Calculated properties

compound; space group; case; functional; remark; result
reaction CuCl* + Al* → AlCl* + Cu* on Al-terminated θ-CuAl2(001); -; -; harmonic transition-state theory on r2SCAN+rVV10//rev-vdW-DF2; "the same calculation in rev-vdW-DF2 missed its lab check on barriers; the surface itself rearranges; the saddle is only one stage's, and another may be higher; DFT didn't follow the whole path"; log10 of the reverse rate coefficient in s⁻¹ per surface site at 300 °C, for unit coverages of the reacting species 9.4
ZrSiO4 in the amorphous state; -; one He atom, at the bottleneck of one simulation cell, within a ring of 5 Zr, 4 Si and 9 O, centered 2.05 Å from the nearest atom of the unperturbed glass, shortest contact He···O 2.22 Å; PBE0-D3(BJ) on r2SCAN+rVV10 geometries; "the same calculation in r2SCAN+rVV10 missed its lab check on average over such films; a learned potential made the glass"; "permeation activation energy EP (maximum along the most favorable pathway through the glass, measured from the free gas) 0.45 eV; migration barrier from the lowest-energy site to the highest saddle point on the most favorable path through the glass 0.42 eV"
gas-phase dissociative electron attachment e⁻ + Mo(EtCp)(NO) → Mo(EtCp) + NO⁻; -; -; PBE0-D3(BJ)//ωB97X-D3(BJ); "not checked against measurements; a ground state's spin is unsure"; thermochemical threshold Eth(0 K) 3.40 eV
intermetallic TiAl; P4/mmm, #123; shear displacement of 1/2[1-10] across the (111) slip plane, εzz = +3% (z ∥ plane normal), enthalpy at the corresponding fixed σzz; RPBE on r2SCAN geometries; not checked against measurements; unstable stacking-fault energy, also relaxed sideways 443 mJ/m²
ZnTe; F-43m; F on Te's site; HSE06; "spin-orbit coupling matters here, and is left out; this method missed its lab check"; "ε(1+/1-) − Ev 1.39 eV; Ec − ε(1+/1-) 0.93 eV"
monoclinic HfO2(-111) hydroxylated to 2.3 bridged and 2.3 terminal OH groups/nm²; -; "C atom (bonded to 3 H and N; one of 6 alike) of intact adsorbed SiH(NMe2)3, adsorbed at a surface density of 0.76 × 10¹⁴ per cm²"; PBEsol ΔSCF on r2SCAN+rVV10 geometries; not checked against measurements; C 1s binding energy shift with respect to C bound to 3 H and one N in gaseous tris(dimethylamino)silane -0.67 eV
low quartz (SiO2); -; Si self-interstitial (Si(i)), charge +2, atom: O with 3 Si at 1.74 to 1.78 Å, 1.8 Å from the defect; HSE06 ΔSCF on r2SCAN geometries; such values missed their lab check; ΔBE(O 1s) vs. defect-free bulk 3.63 eV
polar Pca2₁ phase of HfO2 with 6.25 cat.% Al and compensating vacancies on 1.56% of O sites; -; (001) layer biaxially strained by -3%, one Hf30Al2O63 quasirandom cell, no configurational averaging; r²SCAN; not checked against measurements; computed energy gap (counting any defect levels) 4.4 eV
CoSi2; -; A step (close-packed, with a square microfacet) on the (111) surface, fluorite structure, unreconstructed, terrace ending in a whole Si-Co-Si layer, one layer high, from the vicinal (223) surface with terraces 15.2 Å wide, lowest-energy edge termination in PBEsol at midway chemical potentials, whose least coordinated atom is Si with 5 neighbours, with 1 more Si atom per period than the crystal and its terraces would have, mean over the Co atoms with 7 neighbours within 2.76 Å; PBEsol; -; "displacement Δz from the ideal bulk site along the outward normal of the vicinal surface 0.01 Å; average change from bulk in the lengths of bonds to neighboring atoms -0.8 %; centroid of the occupied d-projected DOS with respect to EF -2.21 eV"
bare InN(0001)-2×2 surface with In adatoms; -; "reaction H2O(g) → OH* + H* (dissociative adsorption; OH goes to the In rest atom and H to the In adatom) at an adatom and the nearest rest atom (bare In and bare In), slab model with a 1.30 nm² lateral cell"; rev-vdW-DF2//r2SCAN+rVV10; r2SCAN+rVV10 missed its lab check on barriers; "forward reaction barrier from the adsorbed state 0.86 eV; reverse barrier 1.55 eV"
amorphous Al2O3 on amorphous SiO2; -; "O atom (bonded to 2 Si at 1.60 to 1.61 Å with an angle of 141°; 6.3 Å into the amorphous SiO2 from the interface) in a stack"; HSE06 ΔSCF; "atoms' shifts narrowly missed their lab check; one small model of the interface; includes this model's interface dipole"; O 1s chemical shift from the average binding energy in the bulk-like region of the amorphous Al2O3 0.78 eV
lanthanum-doped wurtzite AlN (8.33% of cation sites) with dopants filling consecutive basal planes in turn; -; unstrained Al44La4N48 supercell; LDA; -; stiffened longitudinal acoustic velocity along c 9.47 km/s
gaseous CClBr2; -; name: dibromochloromethyl radical; r2SCAN-D4//ωB97X-D3(BJ); not checked against measurements; "vertical ionization potential 8.20 eV; vertical first electron affinity 0.73 eV; adiabatic electron affinity EA_ad 2.16 eV; E(neutral) − E(anion) at the anion's equilibrium geometry 3.09 eV"
an isolated pair of neutral C and As atoms; -; lowest electronic state found, spin-unrestricted; scalar-relativistic r2SCAN; -; "net unpaired electron count at an internuclear distance of 0.125 Å 1; net unpaired electron count at an internuclear distance of 0.15 Å 1; net unpaired electron count at an internuclear distance of 0.2 Å 1; net unpaired electron count at an internuclear distance of 0.25 Å 1; net unpaired electron count at an internuclear distance of 0.3 Å 1; net unpaired electron count at an internuclear distance of 0.35 Å 1"
amorphous Hf2Si2O5N2; -; reaction Hf-O + HF → Hf-F + H-O of one molecule with one Hf-O bond, at the bond with the lowest transition state found; PBE0-D3(BJ) on r2SCAN+rVV10 geometries; "barely checked against measurements; a learned potential made the glass; probably about 0.2 eV too low, to judge by coupled cluster on molecules; the search is unsure in glasses with a metal; the molecule may have easier ways to react; the attacked bond doesn't fully break"; E_act with respect to the molecule's most favorable state next to the bond 0.12 eV
a Si dangling bond (backed by two C and one N) near the interface of nitrided SiO2 on 4H-SiC(11-20); -; 0.6 Å into the 4H-SiC from interface 1, total charge 0, reaction: Si• + HCl → Si-Cl + H; r2SCAN+rVV10; "one path at one site in one model; the start is hardly a minimum; the reactants have a lower arrangement; not checked against measurements"; initial-state energy on the reaction path, measured from the bare neutral dangling bond and isolated HCl 0.45 eV
Si0.5Ge0.5(100)(2×1) with one F per dimer atom; -; etch step (*Si)2(*SiF)GeF + F(g) → (*Si)(*SiF)GeF2 + *Si• (F• breaking the Ge-Si back bond, from the Ge side), site with one Ge atom initially bonded to one F (1.74 Å) and three Si (2.40, 2.41, 2.46 Å), 1.22 nm² surface cell; rev-vdW-DF2//r2SCAN+rVV10; "not checked against measurements; its electronic state is in doubt; one random arrangement of the alloy"; energy of the product relative to the separated reactants -3.11 eV
a-In–Ga–Zn–O with cation ratio In:Ga:Zn = 4:2:3; -; "O atom (bonded to 2 In and 2 Zn; 3.76 Å from the defect) at interstitial H (charge -1; as a hydroxyl; nearest metals Zn at 2.3 Å, Ga at 2.3 Å, Zn at 2.6 Å, Zn at 2.7 Å and In at 2.7 Å)"; LAK on r2SCAN geometries; "such values missed their lab check; a learned potential made the glass; metals trap two of the electrons, and in HSE06 such forms are almost never as stable as charge +1"; ¹⁷O quadrupolar coupling constant C_Q 2.41 MHz
silicon (100) surface in the 2×1 reconstruction with one hydrogen atom bonded to each dimer atom; -; "C atom (in C5H3F6O2; bonded to H, O and 2 C) of reacted hexafluoroacetylacetone (enol) (turned into C5H3F6O2 (with H from the slab, on Si)), adsorbed at a surface density of 0.85 × 10¹⁴ per cm²"; PBEsol ΔSCF on r2SCAN+rVV10 geometries; "its lab check passed, but had no case like this; other products may be lower"; binding energy Eb of the carbon 1s level with respect to the vacuum level of the surface without adsorbates (calibrated to one measured line) 291.89 eV
SnO2 (P42/mnm) doped on the Sn site at an atomic ratio P/(P+Sn) of 4.17% (1.1×10²¹ cm⁻³); -; periodic dopants in the neutral charge state, lattice vectors of the r2SCAN-relaxed undoped host, spin-orbit effects omitted; r²SCAN; the same calculation in HSE06 missed its lab check; computed ΔEg on doping (host-like band edges) -0.332 eV
monoclinic ZrO2(010) sandwiched between TiN(001) electrodes with an excess of 5.5 O atoms/nm²; -; "O atom (bonded to 1 Ti at 1.98 Å and 2 Zr at 2.04 to 2.17 Å; 2.5 Å from the defect's centre; 1.9 Å into the monoclinic ZrO2(010) from the electrode's outer plane) at an O vacancy (2.0 Å into the monoclinic ZrO2(010) from the electrode's outer plane) in a stack"; r²SCAN; "one small model of the interface; includes a wider rearrangement of the stack; atoms move off their sites; the defect has rebonded away from its first site"; "O Bader charge (ground state) -1.31 e; electron gain on the core-hole atom in bands within about 1 eV of the Fermi level 0.00"
an isolated pair of neutral P and Xe atoms; -; lowest electronic state found, the interaction energy over the bare nuclei's repulsion; scalar-relativistic r2SCAN; not checked against measurements; "screening function φ(1.2 Å) 0.00793; screening function φ(1.3 Å) 0.00598; screening function φ(1.4 Å) 0.00443; screening function φ(1.5 Å) 0.00325; screening function φ(1.6 Å) 0.00236; screening function φ(1.8 Å) 0.00123"
alpha-quartz GeO2; P3121; vacancy of O next to interstitial H, charge 0, spin 1/2, about C1 symmetry, nucleus: O with 2 Ge at 1.73 to 1.78 Å, 3.97 Å from the atom with the most spin; r2SCAN on HSE06 geometries; "this charge is never the stable one; in a test radical the isotropic part was over 25% off the all-electron value"; "¹⁷O A_iso -63.2 MHz; ¹⁷O dipolar hyperfine coupling T (A∥ = a_iso + 2T) -10.8 MHz"
β-Si3N4(0001) with 6.0 NH2 and 6.0 NH per nm²; -; reaction N-H* + MoF6 → N-MoF5* + HF (first ligand exchange), 1.50 nm² cell; transition-state theory on HSE06-D3(BJ)//r2SCAN+rVV10; "r2SCAN+rVV10 missed its lab check on barriers; a lower path may exist"; "log10(rate/s⁻¹) per free site from the gas at 1 Torr, 200 °C 0.0; log10(rate/s⁻¹) per free site from the gas at 1 Torr, 300 °C 0.1; log10(rate/s⁻¹) per free site from the gas at 1 Torr, 400 °C 0.2; log₁₀ of the first-order rate constant for reaction from the adsorbed state, in s⁻¹, at 100 °C -1.1; log₁₀ of the first-order rate constant for reaction from the adsorbed state, in s⁻¹, at 200 °C 1.8; log₁₀ of the first-order rate constant for reaction from the adsorbed state, in s⁻¹, at 300 °C 3.7"